First-principles data

The (11-20) surface of B2NP (P3m1) (4.3 Å film) was studied in PET-MAD-S 1.6 (machine-learned potential), where its surface energy σ equals 0.6 J/m2.
Within DFT (PBE), CsI₃ (001) (Pnma) (film thickness 10.5 Å) is found to have a surface energy σ of 0.1 J/m2.